| compound | case | theory | remark | reacting H-C distance at the transition state [Å] | reacting Co-O distance at the transition state [Å] | reacting O-H distance at the transition state [Å] | reacting Co-C distance at the transition state (shortest of 5) [Å] | reacting Co-C distance at the transition state (longest of 5) [Å] |
|---|---|---|---|---|---|---|---|---|
| amorphous SiO2 surface with an OH density of 4.1 nm⁻² | reaction O-H* + CoCp2 → O-Co(C5H5)* + CpH (CoCp2 = bis(cyclopentadienyl)cobalt) at a full inhibitor layer of acetic acid (bound by AcOH + OH* → C2H3O2* + H2O; 3.4 per nm²), 1.45 nm² cell | r²SCAN+rVV10 | an unconfirmed saddle; one patch of a glass that a learned potential made; the slab has a lower form | 1.31 | 3.84 | 1.37 | 2.02 | 2.24 |